First-principles data

With ωB97M-V//r²SCAN+rVV10, we obtain for the reaction [C2H5S2]* + HfCl4 → Cl* + [C2H5S2]HfCl3 at a full inhibitor layer of 1,2-ethanedithiol (bound by ethanedithiol + OH* → C2H5S2* + H2O; 3.3 per nm²) on amorphous HfO$_{2}$ surface with an OH density of 6.7 nm⁻² (lateral cell area: 1.19 nm²) (remark: not checked against measurements; an unconfirmed saddle; one patch of a glass that a learned potential made) a TS energy relative to separated reactants of -0.79 eV and a transition-state energy relative to the adsorbed state of 0.47 eV.